rocksalt zirconium nitride (Fm$\bar{3}$m) by DFT-PBEsol => heat of formation -2.0 eV/atom [lab value: formation enthalpy = -87 kcal/mol (298 K)]